{"compound": "gaseous GeMe3(iPr)", "system": "name: isopropyltrimethylgermane", "method": "G0W0@ωB97X-D3(BJ)//ωB97X-D3(BJ)", "remark": "not checked against measurements", "negative of the energy of occupied level 12 relative to vacuum, counted from the highest, degenerate levels grouped [eV]": 22.0, "negative of the energy of occupied level 13 relative to vacuum, counted from the highest, degenerate levels grouped [eV]": 22.7, "negative of the energy of occupied level 14 relative to vacuum, counted from the highest, degenerate levels grouped [eV]": 24.6}
{"compound": "gaseous CF3CH2CHF2", "system": "name: 1,1,1,3,3-pentafluoropropane", "method": "G0W0@ωB97X-D3(BJ)//ωB97X-D3(BJ)", "remark": "not checked against measurements", "negative of the energy of occupied level 12 relative to vacuum, counted from the highest, degenerate levels grouped [eV]": 20.1, "negative of the energy of occupied level 13 relative to vacuum, counted from the highest, degenerate levels grouped [eV]": 20.7, "negative of the energy of occupied level 14 relative to vacuum, counted from the highest, degenerate levels grouped [eV]": 22.6, "negative of the energy of occupied level 15 relative to vacuum, counted from the highest, degenerate levels grouped [eV]": 24.0, "negative of the energy of occupied level 16 relative to vacuum, counted from the highest, degenerate levels grouped [eV]": 26.9, "negative of the energy of occupied level 17 relative to vacuum, counted from the highest, degenerate levels grouped [eV]": 38.4}
{"compound": "gaseous CF3CH2CH3", "system": "name: 1,1,1-trifluoropropane", "method": "G0W0@ωB97X-D3(BJ)//ωB97X-D3(BJ)", "remark": "not checked against measurements", "negative of the energy of occupied level 12 relative to vacuum, counted from the highest, degenerate levels grouped [eV]": 20.1, "negative of the energy of occupied level 13 relative to vacuum, counted from the highest, degenerate levels grouped [eV]": 21.7, "negative of the energy of occupied level 14 relative to vacuum, counted from the highest, degenerate levels grouped [eV]": 23.5, "negative of the energy of occupied level 15 relative to vacuum, counted from the highest, degenerate levels grouped [eV]": 26.2, "negative of the energy of occupied level 16 relative to vacuum, counted from the highest, degenerate levels grouped [eV]": 38.1, "negative of the energy of occupied level 17 relative to vacuum, counted from the highest, degenerate levels grouped [eV]": 40.7}